Calculated properties

DFT-PBEsol gives the band of the rock of CH3 bonded to three Ru (the higher in wavenumber of 2 such; one mode per cell) at the reacting site before the step Me* + H* → CH4 (earlier: CH4 dissociates at a bond to H) on bare ruthenium (0001) substrate (lateral cell size 1.0 nm²) (remark: such values missed their lab check in r2SCAN+rVV10) a harmonic wavenumber of 545 cm-1.